Calculated properties

- amorphous multicomponent oxide with In, Ga and Zn cations in a mole ratio of 1:3:2, Ga atom (with a share of the trapped electrons; neighbours O at 1.92, 1.93 and 1.94 Å; nearest metal Zn at 2.56 Å; 1.55 Å from the defect) at an O vacancy (charge 0; the missing O was bonded to 2 Ga and 2 Zn; nearest metals Zn at 1.5 Å, Ga at 1.5 Å, Zn at 2.3 Å, Ga at 2.3 Å and Ga at 3.5 Å): r2SCAN (remark: a learned potential made the glass) gain of s electrons in the atom's sphere (relative to the same atom without the defect) 0.10
- α-Al₂O₃(0001) chlorinated to 5.1 terminal Cl and 5.1 bridging OH per nm², C atom (in C4H13N2Si; bonded to 3 H and N; C-N 1.45 Å; one of 2 alike) of the adsorbed product of the step O-H* + SiH(NMe2)3 → O-SiH(NMe2)2* + HNMe2, surface coverage 0.73 nm⁻²: PBEsol ΔSCF on r2SCAN+rVV10 geometries (remark: its lab check passed, but had no case like this; the product may have lower forms) core-level C 1s binding energy (from the vacuum level of the adsorbate-free surface, calibrated to one measured line) 291.94 eV